We ran HSE06 + one-dimensional multiphonon theory on Pd on Hf's site in monoclinic HfO2 (P21/c) (net spin 0 μB at charge -2 and 1 μB at charge -3) (remark: other routes probably dominate; such values missed their lab check badly, and real capture can be far faster) and found that its electron capture cross section by direct multiphonon emission at 300 K for the defect in charge state -2 is 1.1e-21 cm², its electron capture cross section by direct multiphonon emission at 150 K for the defect in charge state -2 is 9e-23 cm², its electron capture cross section by direct multiphonon emission at 450 K for the defect in charge state -2 is 3.4e-21 cm², its electron trapping coefficient at 300 K via direct multiphonon emission, trap charge state -2 prior to capture is 1.1e-14 cm³/s and its activation energy of the electron capture cross-section near 300 K, charge state -2 is 0.08 eV.
When interstitial vanadium in diamond cubic silicon (spin magnetic moments of 4 and 5 μB in charge states +1 and 0, respectively) is calculated with HSE06 + one-dimensional multiphonon theory (remark: the spin is unsure; this level is far from its measurements; other routes probably dominate; such values missed their lab check badly, and real capture can be far faster), the electron capture cross section by direct multiphonon emission at 300 K for the defect in charge state +1 is 5.5e-16 cm², the electron capture cross section by direct multiphonon emission at 150 K for the defect in charge state +1 is 5.3e-16 cm², the electron capture cross section by direct multiphonon emission at 450 K for the defect in charge state +1 is 6.5e-16 cm², the electron trapping coefficient at 300 K via direct multiphonon emission, trap charge state +1 prior to capture is 1.1e-08 cm³/s and the activation energy of the electron capture cross-section near 300 K, charge state +1 is 0.01 eV.
When Pd on Si's site in alpha-quartz SiO2 (P3221) (net spin 1 μB at charge -1 and 0 μB at charge -2, in a metastable form at charge -1) is calculated with r2SCAN + one-dimensional multiphonon theory with HSE06 coupling (remark: a lower state was found; other routes probably dominate; the repulsion is overstated; such values missed their lab check badly, and real capture can be far faster), the electron capture cross section by direct multiphonon emission at 300 K for the defect in charge state -1 is 1.2e-23 cm².
We ran DD-r2SCAN + one-dimensional multiphonon theory with HSE06 coupling on interstitial Si in β-Si3N4 (P63/m) (net spin 0 μB at charge 0 and 1 μB at charge -1) (remark: the spin is unsure; a lower electronic state was found; one vibration describes it poorly; from an extrapolated curve; near or past the s-wave limit, so it only shows fast capture; depends on where the coupling is taken; such values missed their lab check badly, and real capture can be far faster) and found that its electron capture cross section by direct multiphonon emission at 300 K for the defect in charge state 0 is 1.4e-14 cm².
We ran HSE06 + one-dimensional multiphonon theory on Sn on Ga's site next to a vacancy of Ga in wurtzite GaN (P63mc) (net spin 2 μB at charge 0 and 1 μB at charge -1) (remark: the carrier changes its orbital on the way; from an extrapolated curve; other routes probably dominate; such values missed their lab check badly, and real capture can be far faster) and found that its direct MPE hole capture cross section at 300 K (initial charge -1) is 7.3e-18 cm², its direct MPE hole capture cross section at 150 K (initial charge -1) is 3.7e-18 cm², its direct MPE hole capture cross section at 450 K (initial charge -1) is 2e-17 cm², its direct multiphonon rate coefficient for hole capture at T = 300 K into the defect with initial charge q = -1 is 7.3e-11 cm³/s and its activation energy of the hole capture cross section near 300 K for charge state -1 is 0.05 eV.
We ran r2SCAN + one-dimensional multiphonon theory with HSE06 coupling on a Mg-on-Zn substitution complexed with a vacant O site in IGZO (No. 10) (cations ordered, O site, first shell of 3 In + 1 Zn with mean distance 2.12 Å, m_tot = 1 μB at q = +1 and 0 μB at q = 0, metastable (not lowest-energy) state at q = 0) (remark: one charge is never the lowest (negative U); the pair isn't bound at some charges; such values missed their lab check badly, and real capture can be far faster) and found that its direct MPE hole capture cross section at 300 K (initial charge 0) is 2.8e-18 cm².
We ran DD-r2SCAN + one-dimensional multiphonon theory with HSE06 coupling on Hg on Zr's site in monoclinic ZrO2 (P21/c) (net spin 0 μB at charge +2 and 1 μB at charge +1) (remark: the host also self-traps holes; such values missed their lab check badly, and real capture can be far faster) and found that its direct MPE hole capture cross section at 300 K (initial charge +1) is 1.5e-17 cm².
We ran r2SCAN + one-dimensional multiphonon theory with HSE06 coupling on a vacancy of O next to a vacancy of O in β-Ga2O3 (C2/m) (on the O site with 3 Ga neighbours at a mean 1.91 Å and the O site with 3 Ga neighbours at a mean 1.87 Å, net spin 1 μB at charge +1 and 0 μB at charge 0, in a metastable form at charge 0) (remark: one charge is never the lowest (negative U); such values missed their lab check badly, and real capture can be far faster) and found that its electron capture cross section by direct multiphonon emission at 300 K for the defect in charge state +1 is 3.7e-14 cm².
When a Be-on-Si substitution in 4H-silicon carbide (No. 186) (h configuration on the Si sublattice, M(q = -1) = 1 μ_B, M(q = -2) = 0 μ_B) is calculated with HISS + one-dimensional multiphonon theory with HSE06 coupling (remark: such values missed their lab check badly, and real capture can be far faster), the electron capture cross section by direct multiphonon emission at 300 K for the defect in charge state -1 is 5e-22 cm².
When Si on N's site in wurtzite AlN (P63mc) (net spin 2 μB at charge +1 and 1 μB at charge 0) is calculated with HSE06 + one-dimensional multiphonon theory (remark: the carrier changes its orbital on the way; from an extrapolated curve; other routes probably dominate; depends on where the coupling is taken; such values missed their lab check badly, and real capture can be far faster), the direct MPE hole capture cross section at 300 K (initial charge 0) is 3.5e-22 cm², the direct MPE hole capture cross section at 150 K (initial charge 0) is 1.5e-22 cm², the direct MPE hole capture cross section at 450 K (initial charge 0) is 1.3e-21 cm², the direct multiphonon rate coefficient for hole capture at T = 300 K into the defect with initial charge q = 0 is 3.2e-15 cm³/s and the activation energy of the hole capture cross section near 300 K for charge state 0 is 0.06 eV.
We ran r2SCAN + one-dimensional multiphonon theory with HSE06 coupling on a Cr-on-In substitution in bixbyite indium(III) oxide (No. 206) (In site with 6 O ligands, mean bond length 2.19 Å, net spin moment 1 μB when the charge is +2 and 2 μB when it is +1) (remark: from an extrapolated curve; other routes probably dominate; depends on where the coupling is taken; such values missed their lab check badly, and real capture can be far faster) and found that its electron capture cross section by direct multiphonon emission at 300 K for the defect in charge state +2 is 7.8e-17 cm².
When a vacant O site in hafnium silicate (No. 141) (spin magnetic moments of 0 and 1 μB in charge states +2 and +1, respectively) is calculated with r2SCAN + one-dimensional multiphonon theory with HSE06 coupling (remark: one charge is never the lowest (negative U); one vibration describes it poorly; other routes probably dominate; depends on where the coupling is taken; such values missed their lab check badly, and real capture can be far faster), the electron capture cross section by direct multiphonon emission at 300 K for the defect in charge state +2 is 1e-17 cm² and the direct MPE hole capture cross section at 300 K (initial charge +1) is 3.5e-21 cm².
We ran HSE06 + one-dimensional multiphonon theory on a vacant Si site in sinoite (disilicon dinitride oxide) (spin magnetic moments of 1 and 0 μB in charge states +1 and 0, respectively) (remark: near or past the s-wave limit, so it only shows fast capture; such values missed their lab check badly, and real capture can be far faster) and found that its direct MPE hole capture cross section at 300 K (initial charge 0) is 1.7e-14 cm², its direct MPE hole capture cross section at 150 K (initial charge 0) is 2.2e-14 cm², its direct MPE hole capture cross section at 450 K (initial charge 0) is 1.4e-14 cm², its direct multiphonon rate coefficient for hole capture at T = 300 K into the defect with initial charge q = 0 is 1.3e-07 cm³/s and its activation energy of the hole capture cross section near 300 K for charge state 0 is -0.01 eV.
When a Cu-on-Hf substitution in HZO (No. 7) (M_tot = 3 μ_B at q = +2, M_tot = 4 μ_B at q = +1, metastable state at q = +1) is calculated with HISS + one-dimensional multiphonon theory with HSE06 coupling (remark: the same atoms are lower as another defect; one charge is never the lowest (negative U); the host also self-traps holes; such values missed their lab check badly, and real capture can be far faster), the direct MPE hole capture cross section at 300 K (initial charge +1) is 2.2e-17 cm².
We ran HSE06 + one-dimensional multiphonon theory on the O self-interstitial in α-aluminum oxide (No. 167) (spin magnetic moments of 0 and 1 μB in charge states 0 and -1, respectively) (remark: one charge is never the lowest (negative U); other routes probably dominate; such values missed their lab check badly, and real capture can be far faster) and found that its direct MPE hole capture cross section at 300 K (initial charge -1) is 1e-18 cm², its direct MPE hole capture cross section at 150 K (initial charge -1) is 1.2e-18 cm², its direct MPE hole capture cross section at 450 K (initial charge -1) is 1.7e-18 cm², its direct multiphonon rate coefficient for hole capture at T = 300 K into the defect with initial charge q = -1 is 8.1e-12 cm³/s and its activation energy of the hole capture cross section near 300 K for charge state -1 is 0.02 eV.